r2SCAN meta-GGA predicts that a complex of a substitutional O impurity at the C site and a substitutional S impurity at the C site (OC–SC) in 4H-silicon carbide [P63mc] (4H polytype, charge state 0, at the C site with 4 Si neighbors at 1.89 Å and the C site with 4 Si neighbors at 1.88–1.90 Å) has a Bader partial charge q on one silicon atom lying 1.8 Å from the defect center of 1.91 e, a Bader partial charge q on one silicon atom lying 2.2 Å from the defect center of 2.73 e, a Bader charge of one Si atom 2.6 Å from the defect center (lower value of the 2 types at that distance) of 2.72 e, a Si QTAIM charge (single atom, 2.6 Å from the defect centre, higher-valued of 2 site types there) of 2.85 e, a Bader partial charge q on one carbon atom lying 2.6 Å from the defect center of -2.74 e and a Bader partial charge q on one carbon atom lying 2.7 Å from the defect center of -2.75 e.
RPBE gives V_O near the SiO2/Ge(001) interface (0.5 Å into the amorphous SiO2 from interface 1, total charge 0, reaction: Si-Ge + H2O → Si-OH + H-Ge) (remark: one path at one site in one model; may include a change elsewhere in the stack; more than one step, with one saddle converged; not checked against measurements) a ΔE_TS vs. neutral site + H2O(g) of 1.54 eV.
RPBE on r2SCAN geometries gives Sb on W's site in amorphous W2C (mean over sites) (remark: not checked against measurements; a learned potential made the glass) a formation energy of the substitutional atom, bulk Sb and W references of 2.30 eV.
r2SCAN meta-GGA gives an O atom (bonded to 1 In and 3 Ga; 2.94 Å from the defect) at an O vacancy (charge 0; the missing O was bonded to 1 In and 2 Ga; nearest metals Ga at 1.8 Å, In at 1.8 Å, Ga at 2.6 Å, Ga at 3.3 Å and Ga at 3.3 Å) in amorphous indium gallium zinc oxide with an atomic ratio of In:Ga:Zn = 1:4:1 (remark: such values missed their lab check; a learned potential made the glass) a ¹⁷O quadrupole coupling C_Q (eQV_zz/h) of 3.51 MHz and an electric field gradient asymmetry parameter of 0.39.
HSE06 hybrid DFT predicts that V_N near the Si3N4/Si(111) interface (layer: amorphous Si3N4, distance from interface 1: 2.4 Å, bonded atoms: 3 Si) (remark: one site in one model; one charge is only metastable; this method missed its lab check) has a defect level (+1/0) above E_V of silicon of 2.64 eV, a (+1/0) charge transition level below the CBM of Si of -1.52 eV, a thermodynamic transition level ε(+1/0) relative to the valence band maximum of amorphous Si3N4 of 4.13 eV and a (+1/0) charge transition level below the CBM of amorphous Si3N4 of 0.32 eV.
r2SCAN+rVV10 predicts that Zn in place of Al at the 180° domain wall on (10-10) in wurtzite AlN (the zigzag inversion boundary IDB*, charge -1, one defect per 185 Å² of wall, wall moving held flat) (remark: not checked against measurements; uncorrected for its images' field, which can attract the wall) has an easier-direction activation barrier for a domain-wall step across the defect of 5.646 eV, a ΔE‡ of the domain-wall step through the defect, harder direction of 5.874 eV, an overall migration barrier of the domain wall past the defect in the easier direction of 6.128 eV and an overall energy barrier for the domain wall to pass the defect, harder direction of 6.143 eV.
RPBE//r2SCAN+rVV10 predicts that the ligand transfer F* + SiHCl(CH3)2 → Cl* + SiHF(CH3)2, which hands Cl to the added Al atom (originally bonded to 5 F) on α-AlF3(01-12) with one extra AlF3 formula unit (1.92 nm^2 surface supercell) (remark: not checked against measurements) has a most strongly bound state energy found, relative to the isolated reactants of -0.57 eV and an energy of the separated products relative to the most strongly bound state found of 0.54 eV.
r2SCAN+rVV10 predicts that the band of the Si-N stretch of NH2 bonded to Si (2 modes per cell) at the reacting site after the step N-H* + SiMe3(NMe2) → N-SiMe3* + HNMe2 on Si(100)-(2×1) with coadsorbed NH2 and H (one pair per dimer, all NH2 along one edge of the dimer row) (supercell cross-section 1.2 nm²) (remark: not checked against measurements; the product may have lower forms) has a surface-normal component of the infrared intensity per cell of 18 km/mol.